{"compound": "KHBr2", "space_group": "R-3m", "system": "-2.4% uniaxial strain along [1-100]", "method": "DFT-PBEsol", "remark": "without LO-TO splitting", "highest-frequency Γ mode without LO–TO splitting [cm^-1]": 976}